First-principles data

Calculations on AgAu2BiSr4 in No. 166 with r2SCAN yield an E_f of -0.74 eV atom⁻¹.
With r2SCAN, we obtain for BiS4Tl2Y in No. 10 an E_f of -1.12 eV atom⁻¹.